DFT results

Crystal; System; Method; Remark; Result
the gas-phase ligand exchange AlH(CH3)2 + SiH2Cl2 → AlH2(CH3) + SiHCl2CH3; -; ωB97X-D3(BJ); -; "bond length r(Al–C) (reactant 1, reacting bond) 1.95 angstrom; Al–C Mayer bond order in the first reactant (reacting bond) 1.06; Hirshfeld stockholder charge of the first reactant's aluminum atom 0.55 e; length of the reacting Si–H bond in the second reactant 1.47 angstrom; MBO(Si–H) for the reacting bond in the second reactant 0.94; charge on the silicon centre in the second reactant by Hirshfeld partitioning 0.35 e"
methylated amorphous SiO2 (a model of SiOCH), with 2.8 Si-CH3 and 1.4 OH per nm², carrying the product of O-H* + MoO2Br2 → O-MoO2Br* + HBr; H2 adsorbed, 1.45 nm² cell; transition-state theory on r2SCAN+rVV10; "not checked against measurements; one patch of a glass that a learned potential made; the slab may have a lower form"; "log10 of the attempt frequency for molecular desorption in s⁻¹ at 250 °C 12.3; log10 of the molecular desorption rate constant in s⁻¹ at 150 °C 12.8; log10 of the molecular desorption rate constant in s⁻¹ at 250 °C 12.7; log10 of the molecular desorption rate constant in s⁻¹ at 350 °C 12.6; log10 of the molecular desorption rate constant in s⁻¹ at 450 °C 12.6"